First-principles data

Hf8AlPb3 (P422) by HSE06 => formation enthalpy -0.17 eV/atom
HfSnO4 (P21/c) by HSE06 => calculated energy band gap 4.38 eV
MgZnI2 (P63/mmc), on the lattice of MgHgI2 by LDA => calculated minimum vertical band gap 2.345 eV
TiPdIrAu (I-4m2), on the lattice of TiPdNiAu by HSE06 => calculated energy band gap 0.00 eV
MnHgSe2 (R-3m) by HSE06 => calculated energy band gap 0.00 eV
MgMoO4 (I41/a) by PBEsol => average electron effective mass 1.46 m_0
SrAgI2Br (C2) by r2SCAN => density 4.806 g/cm³, average nearest-neighbor distance 2.847 Å, a 14.75 Å, lattice parameter b 11.03 Å, length of lattice vector c 4.495 Å, conventional unit-cell parameter β 90.23 degrees
Ti7TaC4 (R3m) by MACE-MPA-0 (machine-learned potential) => lowest ω_opt(Γ) (< 0 if imaginary) 144.5 cm^-1
TaRhPb (F-43m) by QSGW => calculated energy band gap 1.48 eV
GaAl6Sb7 (I-4m2) by mTASK => mh* (harmonic average over directions) 0.215 m_0
Al4NSb3 (I-42m), +4.5% uniaxial strain along [110] by MACE-MPA-0 (machine-learned potential) => energy relative to the unstrained structure 10.18 meV atom⁻¹, applied uniaxial stress (σ > 0 for tension) 3.063 GPa
Heusler TiPd2Sn by LDA => density of states N(E) averaged over approximately EF ± 0.2 eV 0.627 states/eV per atom, Fermi velocity averaged over the Fermi surface 3.372 10⁵ m/s
KInS (Cmcm) by r2SCAN (remark: without LO-TO splitting) => highest phonon wavenumber at q = 0 (without LO–TO splitting) 270 cm^-1
Hf3SeS4Te (P1) by r2SCAN+D3(BJ) => V/N 24.8 Å^3/atom
rock salt baria (Fm-3m) by LDA => V/N 20.3 Å^3/atom
Zr6Ag3Al2In (Cmmm) by HSE06 => density of states N(E) averaged over approximately EF ± 0.4 eV 0.636 states/eV per atom, ΔH_mix relative to Zr2AgAl (P4/mmm) and Zr2AgIn (P4/mmm) 8.956 meV atom⁻¹